{"compound": "pristine β-Ga2O3(010)", "system": "surface Ga atom (bonded to 3 O, and to Cl of the adsorbate; 0.1 Å above the adsorbate-free surface's top heavy atom; Ga-O 1.81 to 1.91 Å, Ga-adsorbate Cl 2.22 Å) beside reacted ZrCl4 (split into Cl3Zr (on Ga and O) and Cl (on Ga)), surface coverage 0.73 nm⁻²", "method": "r2SCAN ΔSCF on r2SCAN+rVV10 geometries", "remark": "its lab check passed, but had no case like this; the surface is metastable, as it has a lower form; other products may be lower", "XPS chemical shift of Ga 2p3/2 from the substrate component [eV]": 0.68, "initial-state Ga 2p3/2 chemical shift referenced to the substrate signal [eV]": 0.77, "screening component of the substrate-referenced gallium 2p3/2 binding-energy shift [eV]": -0.09}